Computed values

| Formula | Space group | Method | Lattice constant a [Å] | Lattice constant c [Å] | Density [g/cm³] | Mean distance to the nearest neighbour [Å] | Shortest distance between two atoms [Å] |
|---|---|---|---|---|---|---|---|
| AsFr$_3$ | P6$_3$/mmc | r2SCAN meta-GGA | 6.498 | 11.56 | 5.847 | 3.777 | 3.752 |